DFT results

Zr2Sn2SSe7 [Cm], (100) plane strained biaxially by -1.5%
functional: PBE+D3(BJ)
energy relative to the unstrained cell: 3.535 meV/atom
mean in-plane stress, positive in tension: -1.478 GPa

BaSrTi2O6 [I4mm], +4.5% shear strain between [001] and [100]
functional: rigid-ion Morse (force field)
remark: doubtful
energy relative to the unstrained cell: 10.12 meV/atom
shear stress: 5.785 GPa